Crystal	Symmetry	Method	Remark	ΔE$_f$ [eV per atom]
Ta$_3$Zn	No. 223	revTPSS	doubtful: it includes the strain energy of another functional's geometry	0.10